Calculated properties

orthorhombic GaNb4C2 [Cmcm, no. 63] by r²SCAN => density 7.91 g/cc, decomposition energy ΔEd (compound minus competing phases) 26 meV per atom, E_coh per atom 6.85 eV/atom, DOS at the Fermi level 0.42 per eV per atom
orthorhombic TiZrC [Imma, no. 74] by r²SCAN => density 5.43 g/cc, decomposition energy ΔEd (compound minus competing phases) 34 meV per atom, E_coh per atom 6.71 eV/atom, DOS at the Fermi level 0.34 per eV per atom
tetragonal Ca5Sb3O(100) [I4/mcm, no. 140] by r²SCAN => WF 2.44 eV
rhombohedral Al4C3 by r2SCAN+rVV10 => magnetic moment 0.00 μB/atom